1. F-covered monoclinic HfO2(-111), 18.3 F atoms/nm², reaction HfBr2* + F* + SiBr4(g) → HfBr3* + SiFBr3(g) at a top Hf atom (originally bonded to 6 F; already out on the surface, 6.3 Å from its lattice site), in a rebuilt form of the surface, 1.31 nm² cell: r2SCAN+rVV10 (remark: not checked against measurements; the surface has many rebuilt forms, and lower ones may exist; the surface is metastable, as it has a lower form) reaction energy for uptake of the ligand -0.27 eV
2. sphalerite-type GaN with Zn and W occupying 12.5% and 4.17% of the cation sublattice, respectively, stress-free, one quasi-random Ga40Zn6W2N48 cell: HSE06 on r2SCAN+rVV10 geometries (remark: this method missed its lab check) calculated band gap Eg (counting any defect levels) 1.85 eV
3. Br2-induced oxidation in water of the Al–As linkage in an Al(OH)2(H2O)–AsH2 cluster representing AlAs, 3 further explicit waters, etchant at 1 mol/L, multistep oxidation: ωB97M-V/SMD//B3LYP-D4 (remark: this method missed its lab check; no saddle was found, so a constrained structure stands in for it; in ωB97M-V/SMD it lies below a neighboring minimum, so is no barrier from that side; includes the metal's uptake of water; the metal may hold too few waters) Gibbs energy of TS-1 relative to the free reactants, As-Br forms and Br-Br breaks, at 25 °C 3.1 kJ mol⁻¹, ΔG_TS2 relative to the free reactants (As-O bond forming, T = 25 °C) -208.6 kJ mol⁻¹
4. amorphous multicomponent oxide with In, Ga and Zn cations in a mole ratio of 4:2:3, Zn atom (bonded to 5 O; 3.94 Å from the defect) at an O vacancy with one H 3.7 Å away (charge -1; as H on metal; the missing O was bonded to 1 In, 1 Ga and 2 Zn; the metals nearest to the vacant site are Zn at 1.6 Å, In at 2.0 Å, In at 2.2 Å, Zn at 2.3 Å and Ga at 3.0 Å): r2SCAN (remark: such values missed their lab check; a learned potential made the glass; it may ionize in a larger cell; metals trap two of the electrons, and in HSE06 such forms are almost never as stable as charge +1) QCC C_Q for Zn-67 13.5 MHz, quadrupolar asymmetry parameter ηQ 0.68
5. α-quartz silica (space group P3_221), Zr-Zr pair (ZrSi–ZrSi), charge -1, spin 1/2, about C1 symmetry, nucleus: Zr with 4 O at 1.93 to 1.97 Å, part of the defect, 3.06 Å from the atom with the most spin: r2SCAN on HSE06 geometries (remark: hardly checked against measurements for such a metal; a lower, rearranged state exists; much of the isotropic part may be the PAW potential's error; the isotropic part is numerically unsure by about 3 MHz; the orbital term is left out, and may be large; the isotropic part lacks core polarization; in a test radical the isotropic part was over 25% off the all-electron value) ⁹¹Zr Fermi contact term A_iso -91.8 MHz
6. reaction Ni(dmap)2* → Ni(dmap)* + dmap* on Al/Ni-terminated NiAl(110) precovered with 12.2 Al per nm², 1.64 nm² cell, dmap: 1-dimethylamino-2-propoxide: harmonic transition-state theory on optB88-vdW//rev-vdW-DF2 (remark: the same calculation in rev-vdW-DF2 missed its lab check on clean surfaces' barriers; the saddle is mainly another motion than the bond's breaking; may be too fast, as any rise to the separated fragments isn't counted; DFT didn't follow the whole path; further bonds break past the saddle) lg(k_fwd/s⁻¹) at 200 °C 11.8, lg(k_fwd/s⁻¹) at 300 °C 12.0, lg(k_fwd/s⁻¹) at 400 °C 12.2, reactive sticking coefficient at 300 °C (log10) 0.0
7. trigonal Ni2Al3 (space group P-3m1), Zn diffusion by exchange with a vacancy, on Al's site, paired with a vacancy of Al: r2SCAN Bader charge on Zn in the most stable configuration -0.05 e, Zn magnetic moment in the lowest-energy configuration 0 μ_B, ΔV_rel (ground state) -5.3 Å³, d_min(Zn-Ni) in the lowest-energy configuration 2.46 Å, d_min(Zn-Al) in the lowest-energy configuration 2.66 Å
8. AlN(10-10) with one NH2 on each surface Al atom and one H on each surface N atom, surface N atom (bonded to 3 H and Al; donating 2 H bonds to Cl, donating an H bond to N; 0.1 Å above the adsorbate-free surface's top heavy atom) beside the adsorbed product of the step N-H* + TiCl4 → N-TiCl3* + HCl, coverage 1.08 per nm²: r2SCAN on r2SCAN+rVV10 geometries (remark: the product may have lower forms) initial-state Bader charge of N (no core hole) -1.52 e, Bader atomic charge q(N) in the core-hole final state, hole charge counted -1.45 e
9. Ga-Zn-O in the amorphous phase (Ga:Zn at. ratio 2:1), Ga atom (bonded to 4 O; 3.16 Å from the defect) at interstitial H (charge -1; as a hydroxyl; nearest metals Ga at 2.4 Å, Ga at 2.6 Å, Ga at 2.8 Å, Ga at 2.9 Å and Ga at 3.1 Å): r2SCAN (remark: such values missed their lab check; a learned potential made the glass; metals trap two of the electrons) ⁷¹Ga NMR quadrupolar coupling parameter C_Q 18.0 MHz, quadrupolar asymmetry parameter ηQ 0.43
10. adsorbate-free Mo(110), band of the Mo-O stretch of O bonded to C and three Mo (the higher in wavenumber of 2 such; one mode per cell) at the reacting site before the step OMe* → H2C=O* + H* (earlier: OMe is adsorbed alone), 1.1 nm² cell: PBEsol (remark: not checked against measurements) out-of-plane IR intensity per cell 0.0 km/mol
11. amorphous In-Ga oxide (In:Ga = 1:2), Ga atom (neighbours O at 1.82, 1.89 and 1.89 Å; H at 1.58 Å; nearest metal In at 2.87 Å; 1.58 Å from the defect) at an O vacancy holding one H (charge 0; as H on metal; the missing O was bonded to 1 In and 2 Ga; nearest metals Ga at 1.8 Å, Ga at 1.9 Å, In at 2.5 Å, In at 3.3 Å and Ga at 3.4 Å): LAK on r2SCAN geometries (remark: not checked against measurements; a learned potential made the glass; the isotropic part lacks core polarization; this form is never the stable one in HSE06) ⁶⁹Ga isotropic HFC constant 671 MHz, principal hyperfine parameter Aii(⁶⁹Ga), smallest by absolute value 647 MHz, intermediate-magnitude principal value of the ⁶⁹Ga hyperfine tensor 648 MHz, principal ⁶⁹Ga HFCC (largest in magnitude) 718 MHz
12. short-circuited TiN(111)/Hf0.5Zr0.5O2(001)/TiN(111) capacitor with a polar Pca2_1 film and Ti-terminated electrodes, 8 cation planes thick, ordered alloy, rock-salt TiN strained to fit the film, abrupt single-domain model, polarization counted from cubic fluorite, with 1/2 O removed and 1/2 N added for each outermost cation at its top interface, polarized toward the top interface, at the interface that the polarization points away from: r2SCAN+rVV10 (remark: not checked against measurements; the film became distorted at an interface) interface distance d from the film's terminal cations to the electrode's first atomic layer 2.77 Å, vertical buckling in the electrode's terminating layer at the interface 0.18 Å, Bader charge per unit area of the electrode half nearer the interface 6.07 e/nm², average atoms-in-molecules (AIM) charge q(O) of the film's outermost oxygen -1.40 e, maximum vertical offset Δz of the film's O from its outermost cations (positive toward the electrode) 1.68 Å